LDA run on Ti3Br5Cl (space group Cm) (remark: doubtful: it includes the strain energy of another functional's geometry) finished: enthalpy of mixing ΔH_mix from the R3m end members TiCl2 and TiBr2 = 3.554 meV atom⁻¹
r2SCAN+D3(BJ) run on TiBrCl (space group Cm) finished: enthalpy of mixing ΔH_mix from the R3m end members TiCl2 and TiBr2 = 7.074 meV atom⁻¹